First-principles data

[r2SCAN meta-GGA] amorphous Ga₂O₃, Ga atom (bonded to 5 O; 2.99 Å from the defect) at an O vacancy holding one H (charge -1; as H on metal; the missing O was bonded to 3 Ga; nearest metals Ga at 1.3 Å, Ga at 1.6 Å, Ga at 2.6 Å, Ga at 3.5 Å and Ga at 3.5 Å) (remark: not checked against measurements; a learned potential made the glass; metals trap two of the electrons, and in HSE06 such forms are almost never as stable as charge +1; without the cell's charged background, about 0.2 eV higher per unit of positive charge; with the core hole its sign may differ): initial-state Ga 1s binding energy relative to the average for gallium in the defect-free film = 0.65 eV, initial-state Ga 1s core-level binding energy shift relative to the same atom in the defect-free structure = 0.46 eV
[RPBE on rescaled PBEsol geometries] hexagonal Ru [#194], open [1-100] step on the (0001) surface, vicinal (1 1 -2 11), 7.4 Å terraces, step height 1 ML, no reconstruction, avg. of 2 alternating steps (remark: such dipoles came out smaller than the few measured ones): step dipole moment per repeat unit (positive when it reduces the work function) = 0.381 D
[r2SCAN meta-GGA] a-In–Ga–Zn–O with cation ratio In:Ga:Zn = 1:3:2, O atom (bonded to 2 Ga and 1 Zn; 2.61 Å from the defect) at an O vacancy (charge 0; the missing O was bonded to 2 In and 1 Ga; nearest metals Ga at 1.6 Å, In at 1.7 Å, In at 2.2 Å, Zn at 2.7 Å and Ga at 2.7 Å) (remark: not checked against measurements; a learned potential made the glass; with the core hole its sign may differ): initial-state O 1s binding energy relative to the average for oxygen in the defect-free film = 0.08 eV, initial-state O 1s core-level binding energy shift relative to the same atom in the defect-free structure = -0.08 eV
[LAK with a full core hole on r²SCAN geometries] amorphous InGaZnO₄, O atom (of a hydroxyl; neighbours In at 2.15 Å (which has 6 O), In at 2.25 Å (6 O), In at 2.51 Å (6 O); H at 0.991 Å; 0.99 Å from the defect) at interstitial H (charge +1; as a hydroxyl; nearest metals In at 2.5 Å, In at 2.7 Å, Ga at 2.7 Å, Ga at 2.9 Å and In at 3.1 Å), smeared by 1 eV, energy axis anchored to the peak position measured for ZnO (remark: not checked against measurements; a learned potential made the glass): X-ray absorption cross-section σ at O K-edge peak 1 of 3 = 1.15 Mb, cross section at the 2nd of 3 maxima in the O K-edge NEXAFS = 0.93 Mb, σ_peak (O K-edge XAS, peak 3 of 3) = 1.17 Mb
[scalar-relativistic r²SCAN] isolated Ar⁰–Ru⁰ atom pair, lowest electronic state identified: energy of the second-lowest electron configuration found relative to the lowest at r = 0.25 Å = 0.80 eV, energy of the second-lowest electron configuration found relative to the lowest at r = 0.3 Å = 0.08 eV, energy of the second-lowest electron configuration found relative to the lowest at r = 0.35 Å = 0.18 eV, energy of the second-lowest electron configuration found relative to the lowest at r = 0.4 Å = 0.03 eV, energy of the second-lowest electron configuration found relative to the lowest at r = 0.9 Å = 0.94 eV, energy of the second-lowest electron configuration found relative to the lowest at r = 1 Å = 0.07 eV
[HSE06 hybrid DFT] cubic Y₂O₃, substitutional fluorine on the oxygen site (F_O), charge 0, spin 1/2, about C1 symmetry, nucleus: O with 4 Y at 2.21 to 2.29 Å, 4.32 Å from the atom with the most spin (remark: this charge is never the stable one): ¹⁷O HFC principal value Aii (lowest in magnitude) = -10.4 MHz, ¹⁷O HFC principal value Aii (second largest in magnitude) = -10.8 MHz, largest-magnitude principal value of the ¹⁷O hyperfine tensor = -21.0 MHz, core spin-polarisation contribution to A_iso(¹⁷O) = 2.22 MHz
[rev-vdW-DF2] Hf(HI)(NH)I adsorbed on the Hf/N-terminated HfN(100) surface (remark: this method missed its lab check; the program warned about an electronic state; some starts fell apart, so it may be short-lived): formation energy taking Hf(s), HI(g), NH₃(g) and H₂(g) as the reference states = -3.82 eV
[transition-state theory on r²SCAN+rVV10] amorphous Si₃₆N₂₂C₂₈H₅₄ (SiCN:H, [H] = 39 at.%), reaction Si-N + NH3 → Si-NH2 + H-N of one molecule with one Si-N bond, attack on Si with 2 N and 2 C neighbours at one 1.77 Å bond selected for a low-lying transition state, the departing N having 1 H and 2 Si neighbours at 116° and 118° to the bond (remark: not checked against measurements; the glass is a bond-switching model; no tunnelling or back reaction): log10(A/s⁻¹) at 25 °C (ZPE term included in A) = 11.2, lg k at 400 °C (rate constant k in s⁻¹, reactant molecule already beside the bond) = 1.6, log10 of the reaction rate per bond in s⁻¹ at 400 °C, in equilibrium with the gas at 1 bar = -0.6, log10(A/s⁻¹) at 400 °C (ZPE term included in A) = 10.3, lg k at 900 °C (rate constant k in s⁻¹, reactant molecule already beside the bond) = 5.0, log10 of the reaction rate per bond in s⁻¹ at 900 °C, in equilibrium with the gas at 1 bar = 1.8
[ωB97X-D3(BJ)] gaseous GaCl2(NC4H8)⁻, doublet, anion of: dichloro(pyrrolidino)gallium: distance from central Ga to ligand Cl = 2.273 Å, r(Ga-N) = 1.898 Å, θ(Cl–Ga–Cl) = 109 degrees, bond angle ∠(Cl–Ga–N) = 105 degrees
[HISS + one-dimensional multiphonon theory with HSE06 coupling] wurtzite GaN [P63mc], interstitial Au, net spin 0 μB at charge +1 and 1 μB at charge 0, in a metastable form at charge +1 (remark: other routes probably dominate; such values missed their lab check badly, and real capture can be far faster): electron capture cross section by direct multiphonon emission at room temperature for the defect in charge state +1 = 3.9e-14 cm²
[optB88-vdW//rev-vdW-DF2] the reaction Rh(EtCp)(CO)2* + O* → Rh(cyclo[C(CHCH3)CHCHCHCH])(CO)2* + OH* on Rh(111) (remark: the same calculation in rev-vdW-DF2 missed its lab check; the barrier may be too low, as DFT didn't follow the whole path): activation barrier from reactants adsorbed at infinite separation = 0.96 eV
[r2SCAN meta-GGA] amorphous In-Ga-Zn oxide (In:Ga:Zn = 1:2:1), In atom (bonded to 6 O; 3.43 Å from the defect) at interstitial H (charge -1; as H on metal; nearest metals Zn at 1.7 Å, In at 2.0 Å, In at 2.6 Å, Zn at 3.0 Å and Ga at 3.1 Å) (remark: such values missed their lab check, which had only other elements; a learned potential made the glass; usually not the lowest form at this charge): C_Q(¹¹⁵In) = -267 MHz, electric field gradient asymmetry parameter = 0.82
[r2SCAN meta-GGA] hexagonal NbB₂ [#191], cobalt interstitial (Coᵢ) (remark: not checked against measurements; the ideal crystal is unstable in this method; it pushes an atom of B off its site): impurity formation energy of Co with μ_Co = E_bulk(Co) = 4.59 eV
[DD-PBE0 on HSE06 geometries] diamond cubic Si [Fd-3m], N on Si's site next to a vacancy of Si, charge 0, spin 1/2, about Cs symmetry, nucleus: Si with 4 Si at 2.36 Å, 5.92 Å from the atom with the most spin, mean of 2 alike (remark: the isotropic part lacks core polarization): isotropic part of the ²⁹Si hyperfine tensor = -11.9 MHz, silicon-29 dipolar hyperfine coupling constant (A∥ − A_iso)/2 = -2.07 MHz
[optB88-vdW//rev-vdW-DF2] the reaction AlI3* → AlI2* + I* on Al/Ir-terminated IrAl(110) (remark: the same calculation in rev-vdW-DF2 missed its lab check; it probably has a faster way to split): ETS − EIS, with the adsorbed reactant as initial state = 0.05 eV, transition-state energy referenced to the vapor-phase reactant = -3.14 eV
[r2SCAN meta-GGA] (111) twin grain boundary in MnP-type NiSi decorated with interstitial H atoms, areal solute density 0.88 atoms/nm² (remark: not checked against measurements): energy of segregation from the same kind of site in bulk NiSi to the most stable site (negative if bound) = -0.81 eV
[PBEsol + Landauer transport] H impurity at the bcc Mo Σ9 (221)[1-10] symmetric tilt GB, interstitial site, solute coverage 1.12 atoms/nm² (remark: the same calculation in r2SCAN missed its lab check on pure metals' clean boundaries; may not be converged): solute-induced increase in specific grain boundary resistance = 0.002 fΩ m², area-specific resistance = 0.848 fΩ m², mean electron reflectance = 51.2 %, conductance per area from the Landauer formula = 0.6039 ×10¹⁵ S/m²
[rev-vdW-DF2//r²SCAN+rVV10] amorphous Si3N4 with 4.3 NH2 and 4.3 NH per nm², reaction N-H* + Mo(PhEt)2 → N-Mo(PhEt)(PhEt·H)* (Mo(PhEt)2 = bis(ethylbenzene)molybdenum), 1.16 nm² cell (remark: r2SCAN+rVV10 missed its lab check on barriers; a lower path may exist; crowded by its periodic images; its edge-sharing tetrahedra may be unusually reactive; one patch of a glass that a learned potential made; the slab has a lower form): activation energy from the adsorbed state = 1.88 eV
[RPBE//r²SCAN+rVV10] NiAl(110) with 4.3 Br per nm² on its terrace, etch step *AlBr + *Br → AlBr2(g) (the Al is an adatom, and takes Br from the terrace), surface unit cell of 0.92 nm² (remark: not checked against measurements; the open-shell product is less sure): net reaction energy after product desorption = 1.92 eV, desorption energy (E_des) of the gas-phase product = 2.26 eV, energy to desorb the gaseous product from its lowest-energy adsorbed form found = 2.26 eV
[PBEsol (partly with r²SCAN force constants) + T-matrix] zinc-blende GaP [F-43m], Sn on P's site, charge -1 (remark: not checked against measurements; the defect's scattering is probably a little low; a weak resonance can come from the cell's size): resonance frequency for phonon scattering = 1.9 THz
[r2SCAN meta-GGA] amorphous Ru₇₂B₂₈ with one Ru atom replaced by Rh, average over sites (remark: a learned potential made the glass): Bader charge of Rh = -0.21 e, atomic volume of Rh from Bader analysis = 13.7 Å^3, μ(Rh) = 0.0 μB, minimum interatomic distance to Rh = 2.16 Å
[LAK] Y2Ni2In [Cmmm], r2SCAN structure, axes c < a < b: Fermi velocity averaged over the Fermi surface = 5.61 ×10⁵ m/s
[scalar-relativistic MP2] isolated Na⁰–Sb⁰ atom pair, most stable electronic state found, E = 0 for the dissociated atoms (remark: not checked against measurements): V(r = 0.2 Å) = 10075.8 eV, V(r = 0.25 Å) = 6203.9 eV, V(r = 0.3 Å) = 4109.4 eV, V(r = 0.35 Å) = 2867.3 eV, V(r = 0.4 Å) = 2043.8 eV, V(r = 0.45 Å) = 1473.3 eV
[ωB97M-V/SMD//B3LYP-D4] the aqueous cleavage of the Ge-O bond of Ge(OH)F2-OGe(OH)3 (a cluster model of GeO2) by HCl, 3 further explicit waters, etchant at 1 mol/L, its parts already together, associative path (remark: this method missed its lab check): reactant-complex free energy at 25 °C, referenced to the free reactants = 8.7 kJ/mol, ΔG‡(TS1) vs. separated reactants (Ge–Cl formation, 25 °C) = 14.8 kJ/mol, Gibbs free energy at 25 °C of adduct intermediate Int1 referenced to the infinitely separated reactants = -15.3 kJ/mol, ΔG_TS2 (Ge-O bond forming + H transfer, T = 25 °C, relative to the free reactants) = 10.3 kJ/mol, ΔG(IM2) relative to isolated reactants (adduct, T = 25 °C) = -12.3 kJ/mol, Gibbs free energy change at 25 °C from the separated reactants to the third transition state (2 H transfers) = 5.3 kJ/mol